Task: estimate the ωB97X-D3(BJ) result for the ligand-exchange pathway from WCl5 + Al(C2H5)3 to W(C2H5)Cl4 + Al(C2H5)2Cl in the gas phase.
Answer: first reactant's reacting W–Cl bond length 2.30 angstrom, Mayer bond index for the W-Cl bond that reacts in the first reactant 1.10, Hirshfeld charge of W in the first reactant 0.51 e, length of the reacting Al–C bond in the second reactant 1.96 angstrom, Mayer bond index for the Al-C bond that reacts in the second reactant 1.03 and Al Hirshfeld charge (reactant 2) 0.57 e

Task: estimate the ωB97X-D3(BJ) result for the transition state of the gas-phase ligand exchange WO2Cl2 + BBr3 → WO2BrCl + BBr2Cl (singlet path, step 2 of 2).
Answer: r_W–Cl (bond cleaved in the reaction) 2.72 angstrom, Mayer bond order of the reaction's scissile W–Cl bond 0.33, r_B–Br (bond cleaved in the reaction) 2.36 angstrom, Mayer bond order of the reaction's scissile B–Br bond 0.52, r(W–Br) for the bond made in the reaction 2.50 angstrom and Mayer bond index of the W-Br bond that the reaction creates 0.78

Task: estimate the ωB97X-D3(BJ) result for the reaction of WO(OH)2Cl2 with H2O to form WO(OH)3Cl and HCl in the gas phase.
Answer: first reactant's reacting W–Cl bond length 2.28 angstrom, Mayer bond index for the W-Cl bond that reacts in the first reactant 1.06, Hirshfeld charge of W in the first reactant 0.79 e, length of the reacting H–O bond in the second reactant 0.96 angstrom and Mayer bond index for the H-O bond that reacts in the second reactant 1.00

Q: What does ωB97X-D3(BJ) give for the gas-phase protolysis WO2Cl2 + CH3SH → WO2(CH3S)Cl + HCl?
A: The first reactant's reacting W–Cl bond length is 2.25 angstrom, the Mayer bond index for the W-Cl bond that reacts in the first reactant is 1.09, the Hirshfeld charge of W in the first reactant is 0.78 e, the length of the reacting H–S bond in the second reactant is 1.34 angstrom and the Mayer bond index for the H-S bond that reacts in the second reactant is 0.98.

Q: What does ωB97X-D3(BJ) give for the ligand-exchange pathway from WBr5 + AlCl3 to WBr4Cl + AlBrCl2 in the gas phase?
A: The W–Cl internuclear separation for the new bond in the first-listed product is 2.21 angstrom, the Mayer bond index for the W-Cl bond formed in the first product is 1.25, the q_W (Hirshfeld, product 1) is 0.41 e, the interatomic distance R(Al-Br) of the newly created bond in the second product is 2.22 angstrom, the Mayer bond order of the new Al-Br bond in the second product is 1.27 and the Hirshfeld (stockholder) charge on the second product's Al atom is 0.51 e.